DFT results

* OH-terminated SiO₂(101) (α-cristobalite, single silanols, 4.9 OH nm⁻²), etch step (*NH)2(*O)SiF + HF(g) + NH3(g) → (*NH)2SiF2 + *OH + NH3(g) (HF breaking the Si-O back bond, with NH3 as the proton's relay; NH in place of two of the site's O neighbours), cell area 1.63 nm²: r2SCAN+rVV10 (remark: not checked against measurements; a proton is already shared or passed in the adsorbed state) co-adsorption energy of both molecules before reaction (negative if bound) -1.81 eV